Cr8Ir (I4/mmm) by PET-OMat-S (machine-learned potential) → elastic modulus C<sub>44</sub> 90.03 GPa, Poisson's ratio (Voigt–Reuss–Hill average) 0.303, polycrystalline P-wave velocity 6.139 km/s, v<sub>t</sub> (polycrystal) 3.265 km/s, Debye temperature from elastic constants 474.7 K